Calculated properties

Formula	Case	Functional	Remark	EFS relative to neutral site + H2(g) [eV]
oxygen vacancy near the a-Y2O3/a-SiO2 interface	1.3 Å into the amorphous Y2O3 from interface 1, total charge 0, reaction: among the atoms of the O vacancy + H2, a step that breaks Y-O, Y-H, Y-O and Y-H and forms Y-H, Y-O, Y-H and Y-H	HSE06	one path at one site in one model; an end point may not be fully relaxed; the path dips below its end; not checked against measurements	-1.76